Crystal	Space group	System	Method	Remark	Result	lab value
TaCuAl10	R-3	-	rSCAN	-	near-Fermi-level density of states (DOS, window half-width ≈ 0.4 eV) 0.397 states/eV per atom	-
CoPt	P63/mmc	no spin	DFT (PBEsol)	-	near-Fermi-level density of states (DOS, window half-width ≈ 0.4 eV) 2.266 states/eV per atom	-
In4Al2N3As3	Pmm2	-3% biaxial strain parallel to (001)	DFT (PBE)	-	near-Fermi-level density of states (DOS, window half-width ≈ 0.4 eV) 0.210 states/eV per atom	-
NaLaVO4	I4mm	FM	revPBE	doubtful	near-Fermi-level density of states (DOS, window half-width ≈ 0.4 eV) 0.384 states/eV per atom; near-E_F spin polarization 81.22 %	-
VWO5	Pmc21	-	DFT (r2SCAN)	-	near-Fermi-level density of states (DOS, window half-width ≈ 0.4 eV) 0.320 states/eV per atom	-
MnS2 (manganese disulphide)	Fd-3m	+1.5% uniaxial strain parallel to [111]	DFT (PBEsol)	-	near-Fermi-level density of states (DOS, window half-width ≈ 0.4 eV) 0.388 states/eV per atom; near-E_F spin polarization -10.32 %; largest local spin magnetic moment μ_spin 2.667 μ_B; E(ε) − E(0) 0.570 meV per atom; longitudinal stress in uniaxial tension (+) or compression (−) 0.806 GPa	unstrained MnS2 (pyrite, Pa-3): ordered moment = 5 μB (for Mn)
Nb3HfO8	Imm2	-	DFT (PBEsol)	doubtful: the cell isn't fully relaxed	near-Fermi-level density of states (DOS, window half-width ≈ 0.4 eV) 0.274 states/eV per atom; total-energy difference E − E(ordered Cmmm) -45.87 meV per atom	-
Sn2Ge3C7	P3m1	-	DFT (r2SCAN)	-	near-Fermi-level density of states (DOS, window half-width ≈ 0.4 eV) 0.114 states/eV per atom	-